Calculated properties

- hydroxylated α-Al₂O₃(0001) slab carrying 15.3 bridging OH groups per square nanometer of surface, Cl atom (bonded to Si; accepting 2 H bonds from O; one of 2 alike) of intact adsorbed Si2Cl6, adsorbate coverage of 0.73 per nm²: r2SCAN+rVV10 (remark: partly dissociated, with a bond stretched by over 18%; a bond of the surface opens) bond length Cl-Si 2.45 Å, shortest hydrogen-bond length from H to its acceptor (accepted from O) 1.98 Å, height above the adsorbate-free surface's top heavy atom 2.6 Å
- Ru(0001) with one hcp-bound O atom per four top-layer Ru atoms (2×2 periodicity), Cl atom (bonded to Si; one of 2 alike) of intact adsorbed Si(nPr)Cl3, adsorbate coverage of 0.99 per nm²: r2SCAN+rVV10 (remark: at best metastable, as a reacted form is lower) bond length Cl-Si 2.04 Å, height above the adsorbate-free surface's top heavy atom 4.6 Å